## Ta4CrFe3 (P4/mmm), neutral Fe vacancy (site 1 of 2), 32-atom cell, from the pure elements
SevenNet-0 (machine-learned potential) results
defect formation energy: 1.37 eV

## Pb3SnSe4 (P-1), neutral Sn vacancy, 32-atom cell, from the pure elements
r2SCAN results
remark: doubtful
defect formation energy: 1.15 eV

## NbSi4C5 (P3m1), neutral C vacancy (site 5 of 5), 70-atom cell, from the pure elements
LDA results
remark: doubtful: it includes the strain energy of another functional's geometry
defect formation energy: 3.73 eV

## Ga3NP2 (No. 44), neutral Ga antisite on the P site (GaP), 30-atom supercell, elemental reference states
r²SCAN+D3(BJ) results
defect formation energy: 2.66 eV

## ordered Mg1.5Zn0.5SnO3 (No. 6), neutral vacant Sn site (VSn) (site 1 of 2), 24-atom supercell, elemental reference states
rev-vdW-DF2 results
remark: doubtful: it includes the strain energy of another functional's geometry
defect formation energy: 1.93 eV

## NiSn2 (No. 225), neutral Sn antisite on the Ni site (SnNi), 24-atom supercell, Sn-rich conditions
SevenNet-l3i5 (machine-learned potential) results
defect formation energy: 1.46 eV

## Cs2HgClBr3 (No. 71), neutral vacant Cs site (VCs), 35-atom supercell, elemental reference states
optPBE-vdW results
remark: doubtful: it includes the strain energy of another functional's geometry
defect formation energy: 4.86 eV

## Pd12In3Sb (P4/mmm), neutral Sb-on-In antisite (site 1 of 2), 32-atom cell, from the pure elements
r2SCAN results
defect formation energy: 0.04 eV

## ordered HfSe0.5Te1.5 (No. 164), neutral Hf self-interstitial (Hf_{i}), 36-atom supercell, elemental reference states
r²SCAN+D3(BJ) results
defect formation energy: -0.25 eV

## Na2BeGeSe4 (I-4), neutral Na vacancy (site 2 of 2), 32-atom cell, from the pure elements
PBEsol results
defect formation energy: 2.92 eV

## ScAl5N6 (No. 157), neutral vacant Al site (VAl) (site 2 of 2), 36-atom supercell, elemental reference states
HSE06 results
defect formation energy: 10.09 eV

## Sr2CaZn9 (C2/m), neutral Sr vacancy, 36-atom cell, from the pure elements
HSE06 results
remark: doubtful: it includes the strain energy of another functional's geometry
defect formation energy: 1.22 eV

## Ni6In2N (No. 225), neutral vacant Ni site (VNi), 36-atom supercell, elemental reference states
mBEEF results
remark: doubtful: it includes the strain energy of another functional's geometry
defect formation energy: 0.58 eV

## CsCo3O6 (No. 12), neutral vacant O site (VO) (site 1 of 2), 30-atom supercell, elemental reference states
r2SCAN results
defect formation energy: 2.67 eV

## In8N5As3 (No. 156), neutral vacant In site (VIn) (site 7 of 8), 48-atom supercell, elemental reference states
PBEsol results
remark: doubtful: a reported test of magnetic order or of stability may not show what is said of it
defect formation energy: 3.36 eV

## TiGeO4 (No. 65), neutral Ti antisite on the Ge site (TiGe), 24-atom supercell, elemental reference states
PET-OMat-S (machine-learned potential) results
defect formation energy: -3.97 eV